Simulation summary

HSE06 predicts that a Si dopant on a Zr site in monoclinic ZrO$_{2}$ (charge +1, spin 1/2, about C1 symmetry, nucleus: Zr with 7 O at 2.08 to 2.19 Å, 2.08 Å from the atom with the most spin) (remark: the isotropic part is numerically unsure by about 3 MHz; the isotropic part lacks core polarization) has a ⁹¹Zr isotropic hyperfine coupling constant of 14.4 MHz.